With hybrid DFT (HSE06), we obtain for LiYPdPb (space group F-43m) a calculated electronic band gap of 0.36 eV.
Calculations on SrCa3Mg6Ga2 (space group R3m) with DFT-PBEsol yield an average DOS within approximately ±0.4 eV of the Fermi level of 0.633 states/eV per atom, a polycrystalline shear modulus in the Voigt-Reuss-Hill approximation of 21.25 GPa, a Young's modulus (Voigt–Reuss–Hill average) of 52.68 GPa, a max. Γ phonon freq. (computed cell) of 302.8 cm-1, an excess enthalpy over a mechanical mixture of R$\bar{3}$m Ca$_{2}$Mg$_{3}$Ga and R$\bar{3}$m Sr$_{2}$Mg$_{3}$Ga of 2.425 meV atom⁻¹ and a Voigt-Reuss-Hill Poisson ratio ν$_{VRH}$ of 0.240.
Calculations on InAlGa2P4 (space group Pmm2) with DFT (r2SCAN) yield a crystallographic density D$_{x}$ of 3.892 g cm⁻³, a mean nearest-neighbour (NN) spacing of 2.386 Å, a length of lattice vector a of 3.932 Å, a length of lattice vector b of 7.875 Å, a unit-cell parameter c of 5.582 Å and an average distance between Ga and its 4 nearest neighbours of 2.380 Å.
Calculations on In$_{2}$GaAl$_{2}$Sb$_{5}$ (space group R3m) with DFT-PBEsol yield a stiffness matrix element C44 of 22.38 GPa, a Voigt-Reuss-Hill Poisson ratio ν$_{VRH}$ of 0.281, an empirically estimated Vickers hardness of 3.724 GPa, a polycrystalline longitudinal sound velocity of 3.974 km/s, a S-wave velocity of the polycrystalline material of 2.193 km/s and a Debye characteristic temperature from elastic data of 231.2 K.
With PET-OMAD-S (machine-learned potential), we obtain for Mo3GaC2 (space group P63/mmc) a lowest ω$_{opt}$(Γ) (< 0 if imaginary) of 56.50 cm-1.
Calculations on SrScRu$_{2}$Ge$_{2}$ (space group P4mm) with AM05 yield a formation enthalpy of -0.52 eV/atom.
Calculations on SrAu2Al3 (space group P6/mmm) with DFT-PBEsol yield a formation enthalpy of -0.56 eV/atom.
With MACE-MPA-0 (machine-learned potential), we obtain for Cd3ZnTe4 (space group R3m) a stiffness matrix element C44 of 10.99 GPa, a Voigt-Reuss-Hill Poisson ratio ν$_{VRH}$ of 0.338, a polycrystalline longitudinal sound velocity of 3.134 km/s, a S-wave velocity of the polycrystalline material of 1.552 km/s and a Debye characteristic temperature from elastic data of 158.5 K.
With DFT (r2SCAN), we obtain for Au2CuSn (space group R3m) a length of lattice vector a of 4.345 Å, a unit-cell parameter c of 13.88 Å, a crystallographic density D$_{x}$ of 12.64 g cm⁻³ and a mean nearest-neighbour (NN) spacing of 2.638 Å.
Calculations on Hf$_{2}$ZrTiN$_{4}$ (space group P3m1) with vdW-DF3-opt2 yield a volume per atom of 11.1 Å3/atom.
With PET-OMAD-S (machine-learned potential), we obtain for InAl$_{3}$GaPAs$_{4}$ (space group Cm) a polycrystalline shear modulus in the Voigt-Reuss-Hill approximation of 34.29 GPa, a Young's modulus (Voigt–Reuss–Hill average) of 87.74 GPa, a max. Γ phonon freq. (computed cell) of 408.1 cm-1, an excess enthalpy over a mechanical mixture of Cm InAl$_{4}$PAs$_{4}$ and Cm InGa$_{4}$PAs$_{4}$ of -0.691 meV atom⁻¹, a Voigt-Reuss-Hill Poisson ratio ν$_{VRH}$ of 0.280 and an empirically estimated Vickers hardness of 5.178 GPa.
Calculations on Ag2BeGeTe3Se (space group No. 1) with PET-OMAD-S (machine-learned potential) yield a volume per atom of 26.5 Å3/atom.
With DFT-PBEsol, we obtain for Si$_{2}$CGe (space group P$\bar{4}$m2) (-0.5% uniaxial strain along [100]) a lowest ω$_{opt}$(Γ) (< 0 if imaginary) of 72.84 cm-1.
With DFT-PBEsol, we obtain for CaCdAl$_{8}$O$_{14}$ (space group C2) (+1.5% uniaxial strain along [010], other dimensions held) (remark: without LO-TO splitting) a highest optical phonon frequency at Γ of 889 cm-1.
Calculations on Ga3Al2P2Bi3 (space group R3m) with DFT (r2SCAN) yield a formation enthalpy of -0.16 eV/atom.
Calculations on Zn$_{3}$CdTe$_{4}$ (space group Amm2) with hybrid DFT (HSE06) yield a lowest ω$_{opt}$(Γ) (< 0 if imaginary) of 15.95 cm-1.
Calculations on GeSi$_{5}$ (space group Imm2) (+1% uniaxial strain along [001]) with sX-LDA yield a calculated min. direct gap of 1.326 eV.
With DFT (r2SCAN), we obtain for Hf3NbC4 (space group Pmmm) a formation enthalpy of -1.08 eV/atom.
Calculations on Mg$_{5}$ZnO$_{6}$ (space group P31m) with DFT-PBEsol yield a calculated electronic band gap of 2.91 eV.
Calculations on Sc4Zn3Al (space group R-3m) with PET-MAD-S 1.6 (machine-learned potential) yield a volume per atom of 18.8 Å3/atom.
With DFT (r2SCAN), we obtain for Ni$_{2}$MoWGe$_{4}$Si$_{4}$ (space group C222) a lowest ω$_{opt}$(Γ) (< 0 if imaginary) of -158.1 cm-1.
In experiments on unstrained Ag (Fm-3m), the band gap is 0 eV (a metal, no gap). With hybrid DFT (HSE06), we obtain for elemental silver (Ag) (+1.5% biaxial strain in the (111) plane) a calculated electronic band gap of 0.00 eV.
With DFT (r2SCAN), we obtain for In$_{2}$Al$_{2}$NAs$_{3}$ (space group Cm) an average N-site bond length (4 nearest neighbors) of 2.176 Å.
Calculations on ZrVNb$_{2}$N$_{4}$ (space group P3m1) with DFT (r2SCAN) yield a crystallographic density D$_{x}$ of 7.622 g cm⁻³, a mean nearest-neighbour (NN) spacing of 2.169 Å, a length of lattice vector a of 2.973 Å, a unit-cell parameter c of 10.93 Å and an average V-site bond length (6 nearest neighbors) of 2.121 Å.